Simulation summary

1. hcp Cu in P63/mmc, Zn substituting for Cu, under -1.2% of biaxial strain in the (0001) plane, 2.78% Zn: DFT (PBEsol) a 2.501 Å
2. Ba2Mg in I4/mcm: DFT (PBEsol) a 8.923 Å, c-axis lattice parameter 7.159 Å, crystallographic density D_x 3.483 g/cm³, average nearest-neighbour interatomic distance 3.706 Å, minimum distance between any two atoms 3.580 Å